DFT results

- cubic Ba2FePtO6 in #225, biaxial ε∥ = +1.6%, (110) plane: PBEsol near-Fermi-level density of states (DOS, window half-width ≈ 0.2 eV) 0.488 states/eV per atom, spin polarization near the Fermi level -13.85 %, highest spin magnetic moment among all atomic sites 3.471 Bohr magnetons, strain energy Es 5.060 meV atom⁻¹, average in-plane stress (tensile positive) 4.101 GPa
- trigonal Au2Se in #164: HSE06 near-Fermi-level density of states (DOS, window half-width ≈ 0.2 eV) 0.459 states/eV per atom, average electron speed at the Fermi level 9.450 10⁵ m/s
- CaPtO3 in Cmcm: r²SCAN (remark: doubtful) direction-averaged hole mass mh (harmonic mean) 1.998 m_e
- triclinic C4H5F3O3 in #2, at a pressure of 6 GPa: HSE06+BSE ground-state direct-exciton binding energy 3.597 eV, spectral position of the lowest-energy bright exciton 5.513 eV, n(589 nm) with excitonic effects 1.646
- cubic HfV in #221, magnetic configuration: parallel: r²SCAN near-Fermi-level density of states (DOS, window half-width ≈ 0.4 eV) 0.693 states/eV per atom, spin polarization near the Fermi level -48.99 %, highest spin magnetic moment among all atomic sites 2.168 Bohr magnetons
- monoclinic PdTa2Se6 in #12: rev-vdW-DF2 ΔHf -0.59 eV atom⁻¹
- trigonal Zn8S5Se2Te in #156, biaxial ε∥ = -1.5%, (0001) plane: Stillinger-Weber (force field) volume 21.5 Å3/atom
- HgBe7S6Se2 in P3m1: PBEsol volume 16.1 Å3/atom